compound	space group	theory	calculated energy band gap [eV]
Cd2ZnSe2S	Cmc21	HSE06+D3	2.1
triclinic PdBi24Te23Se24	P1, triclinic	HSE	0.6
monoclinic Gd-Pd-Al compound Gd2PdAl3	P21/m, monoclinic	r²SCAN	0.0
tetragonal lanthanum manganese silicide (LaMn2Si2)	I4/mmm, tetragonal	GGA-PBEsol	0.0
monoclinic Mg(ClO4)2·2H2O	C2/m, monoclinic	DD-r²SCANH	11.0
monoclinic Hg8MnAs7P8	Cm, monoclinic	HSE	0.0
rhombohedral scandium zinc nitride (Sc3ZnN)	R-3c, rhombohedral	HSE	0.0
MoBe8Sn4Si3P16	I-4	HSE	1.3